DFT results

Q: What does r²SCAN+rVV10 on rescaled rev-vdW-DF2 geometries give for substitutional Ir on one Si site 1.5 Å below the Si-terminated IrSi(011) surface (c > a > b cell setting) (remark: the same calculation in rev-vdW-DF2 missed its lab check on pure metals; a whole plane shifted sideways, so it may depend on the slab's size; reference state: a whole plane shifted sideways, so it may depend on the slab's size)?
A: The segregation energy E_seg with respect to the same type of site at a depth of 4.5 Å (negative if this site is favoured) is -0.49 eV.

Q: What does PBEsol on rescaled r²SCAN geometries (VASP) give for Ga substituting for B at the (111) coherent twin boundary in boron arsenide (space group No. 216) (rotational twin, charge state 0) (remark: not checked against measurements)?
A: The E_seg at the site nearest the fault plane, negative for binding is -0.091 eV.

Task: estimate the BEEF-vdW on rescaled rev-vdW-DF2 geometries result for Mo in place of one Co atom 1.9 Å below the Co/Si-terminated CoSi2(110) surface (Mo relaxes off the site) (remark: the same calculation in rev-vdW-DF2 missed its lab check on pure metals; metastable, as the impurity lies lower away from the site; reference state: metastable, as the impurity lies lower away from the site).
Answer: segregation energy E_seg with respect to the same type of site at a depth of 3.8 Å (negative if this site is favoured) -0.28 eV

Task: estimate the BEEF-vdW on rescaled rev-vdW-DF2 geometries result for F in place of one Al atom in the top plane of the Al-terminated NiAl(100) surface (remark: the same calculation in rev-vdW-DF2 missed its lab check on pure metals; metastable, as the impurity lies over 1 eV lower away from the site).
Answer: segregation energy E_seg with respect to the same type of site at a depth of 5.7 Å (negative if this site is favoured) -1.98 eV